Calculated properties

r²SCAN on HSE06 geometries predicts that a substitutional W atom in Ge (at the measured lattice, charge -1, spin 1/2, about D2d symmetry, nucleus: Ge with 4 Ge at 2.45 Å, 6.18 Å from the atom with the most spin, mean of 8 alike) (remark: the isotropic part lacks core polarization) has a ⁷³Ge Fermi contact hyperfine interaction of 0.49 MHz and a uniaxial part (A∥ − A$_{iso}$)/2 of the Ge-73 hyperfine tensor of 0.07 MHz.
PBE0-D3(BJ)//ωB97X-D3(BJ) predicts that the reactant complex of the gas-phase ligand exchange Cu(P(CH3)3)(acac) + BH3 → CuH(P(CH3)3) + BH2OC(CH3)(CHC(CH3)(O)) (singlet; acac: acetylacetonate) (remark: not checked against measurements) has an enthalpy minus the summed enthalpies of the isolated reactants, all at 298 K of -123.7 kJ/mol.
DD-r²SCAN gives Tc substituting for Zr in m-ZrO$_2$ (net spin 0 μB at charge +3 and 1 μB at charge +2) a configuration coordinate displacement ΔQ for the +3/+2 transition of 1.93 amu^½ Å and a maximum ionic displacement between the +3 and +2 charge states of 0.16 angstrom.
r²SCAN on HSE06 geometries gives Hf substituting for Si paired with interstitial O in beta-Si$_3$N$_4$ (charge -1, spin 1/2, about C1 symmetry, nucleus: N with 3 Si at 1.73 to 1.75 Å, 4.84 Å from the atom with the most spin) (remark: this charge is never the stable one) a quadrupolar coupling constant C$_Q$ for nitrogen-14 of -2.29 MHz and a spin-up minus spin-down electron count in the atom's Voronoi cell of 0.024 electrons.
DFT-r2SCAN predicts that a Ga atom (bonded to 4 O; 3.34 Å from the defect) at an O vacancy (charge +2; the missing O was bonded to 3 In and 1 Ga; nearest metals In at 2.4 Å, Ga at 2.5 Å, In at 2.5 Å, In at 2.6 Å and Ga at 3.3 Å) in amorphous In-Ga oxide (In:Ga = 2:1) (remark: not checked against measurements; a learned potential made the glass; includes a lasting rearrangement of the glass; without the cell's charged background, about 0.2 eV higher per unit of positive charge; with the core hole its sign may differ) has an initial-state Ga 1s core-level binding energy shift relative to the Ga average in the defect-free film of 0.20 eV and an initial-state Ga 1s core-level binding energy shift relative to the same atom in the defect-free structure of 0.15 eV.
harmonic transition-state theory on RPBE//rev-vdW-DF2 predicts that the surface reaction Rh(cyclo[CCHCHCHCH])(cod)(ads) → Rh(cod)(ads) + cyclo[CCHCHCHCH](ads) on Rh(211) (cod: 1,5-cyclooctadiene) (remark: an adsorbate's ring lies on the surface, and has nearly left its metal; no saddle, and the path may rise further) has a 200 °C forward rate constant, log10(k/s⁻¹) of 7.8, a 300 °C forward rate constant, log10(k/s⁻¹) of 8.7 and a 400 °C forward rate constant, log10(k/s⁻¹) of 9.4.
DFT-r2SCAN predicts that the recoil ejection of Cl from the surface of initially bare cubic TaN(100), then modified (N replaced by 3 Cl: 1.3 per nm²) (kick along the outward normal to the Cl atom, which has 1 Cl-Ta bond to the surface and is outermost, 0.77 nm² cell at 0 K) (remark: not checked against measurements; r2SCAN probably overstates the slab's magnetism) has a single-point removal energy of neutral Cl with no geometry optimization of 4.57 eV.
ωB97X-D3(BJ) gives the reactant complex of the gas-phase protolysis Nb(CH3)3Cl2 + CH3OH → Nb(CH3O)(CH3)2Cl2 + CH4 (singlet) an entropy relative to the separated reactants at 298 K and 1 bar of -157.8 J/(mol K) and a sum of Hirshfeld atomic charges Σq over the fragment from reactant 1 of -0.15 e.
DFT-r2SCAN predicts that a free-standing 0.7 nm thick (112) film of Al3Hf [I4/mmm] (D022 structure, 3 atomic layers, 300 K, current along [1-10]) (remark: not checked against measurements) has a width-normalized ballistic conductance of 4.82 G₀/nm, a Sharvin conductance per unit cross section G$_{Sh}$/A of 0.530 ×10¹⁵ S/m², a ballistic conductance per unit area relative to bulk of 1.14 and a conductivity relative to bulk at the same constant relaxation time of 0.543.
DFT-r2SCAN predicts that ferroelectric orthorhombic HfO$_2$ (space group Pca21) with 1.56% of the anion sites occupied by N and 1.56% by F (stress-free, Hf32O62NF cell, uniform polarization reversal with the polar and spacer layers swapping roles) (remark: not checked against measurements) has an energy of the polarization-reversed state with respect to the starting state, for a fixed dopant arrangement of 25.9 meV per formula unit and a ½ΔP on switching, c-axis component of 51.1 μC/cm².
ωB97M-V//r²SCAN+rVV10 predicts that the ligand transfer F* + SiHCl(CH3)2 → H* + SiFCl(CH3)2, which hands H to a top Li atom (originally bonded to 5 F) on (100)-oriented LiF surface (1.18 nm² cell) (remark: not checked against measurements; a surface atom is also pulled from its site) has a ΔE from separated reactants to adsorbed products, prior to desorption of 2.32 eV.
r²SCAN with semicore states predicts that an O atom (bonded to 2 Ga and 1 Zn at 1.82 to 2.10 Å) in In-Ga-Zn oxide (amorphous, 1:3:6 metal atomic ratio) (defect-free, quenched sample 5) (remark: such values missed their lab check; a learned potential made the glass) has a ¹⁷O quadrupole coupling C_Q (eQV_zz/h) of 6.17 MHz.